First-principles data

formula  symmetry  system  functional  median free path (heat carriers) [nm]  median speed (heat carriers) [km/s]  median lifetime (heat carriers) [ps]
BiMnWO6  Cc, no. 9  at 300 K  r2SCAN+U  13  1.9  6.4
BaBPO5  P3121  at 600 K  r²SCAN  2.7  2.9  0.96
columbite-type MgV2O6  -  at 600 K  r²SCAN  6.8  3.6  1.7
Fe3(BO3)F3  P63/m, no. 176  at 600 K  r2SCAN+U  13  2.8  4.0